Simulation summary

Formula; Space group; Method; Result
(11-1) Ca₂Rh₂In surface; #15; RPBE; adsorption energy of whole N2 in RPBE -0.73 eV
MgTa₂O₆; #150; r2SCAN; formation energy -3.1 eV/atom
La₂GaAlN₄; #82; r2SCAN; "density 6.25 g/cm³; energy above competing phases 161 meV/atom; cohesive energy 5.38 eV/atom"
Sc₃Nb₂InB₈Sb; #156; r2SCAN; "density 5.81 g/cm³; energy above competing phases 129 meV/atom; cohesive energy 6.09 eV/atom; states at Fermi level 0.28 per eV per atom"